Calculated properties

DFT-PBE run on K2PdBr3Cl (Amm2) (remark: doubtful: it includes the strain energy of another functional's geometry) finished: energy of mixing ΔE_mix (reference states: K2PdCl4 and K2PdBr4, both in space group P4/mmm) = 1.010 meV atom⁻¹